a-InGaZnO4 (cooling rate 3 K/ps), In atom (bonded to 6 O; 2.61 Å from the defect) at interstitial H (charge +1; as a hydroxyl; nearest metals Zn at 2.4 Å, Zn at 2.5 Å, In at 2.6 Å, Ga at 2.9 Å and In at 3.0 Å)
functional: LAK on r2SCAN geometries
remark: such values missed their lab check, which had only other elements; a learned potential made the glass; includes a lasting rearrangement of the glass
C_Q(¹¹⁵In): 203 MHz